r²SCAN predicts that Mn5Os3 (Amm2) (no spin) has an atomic volume of 11.9 Å³/atom. r²SCAN gives BaMg17Y (R3m) an atomic volume of 25.2 Å³/atom.